Computed values

According to r2SCAN+U, triclinic SrCo(CO₃)₂(1-11) (space group P-1) (O termination above O and SrCoC₂O₂) has a surface energy γ of 0.47 J m⁻².
According to r2SCAN, orthorhombic NbNiAs(001) (space group Pnma) (Nb termination above As) has a surface energy γ of 1.84 J m⁻².
According to r2SCAN, monoclinic GaNbO₄(010) (space group C2/m) (GaNbO₄ termination above GaNbO₄) has a surface energy γ of 0.97 J m⁻².
At the r2SCAN+rVV10 level, the (110) surface of LuPS4 (space group P21/c) (ending in S over 2 S) shows a surface energy γ of 0.27 J m⁻².